First-principles data

compound  space group  functional  density of states within about 0.2 eV of the Fermi level [states/eV per atom]
Re5In  Cmmm  MS-B86bl  0.985